Crystal	Symmetry	Method	Electron–phonon contribution to dE_g/dT near 300 K (lattice held fixed) [meV/K]	ε$_∞$ (PBEsol)	ε$_{static}$ at the PBEsol level	PBEsol mean polar optical phonon energy [meV]
Sc$_2$MoO$_6$ (scandium molybdenum oxide)	P4$_2$/mnm	PBEsol	-0.392	6.20	55.8	77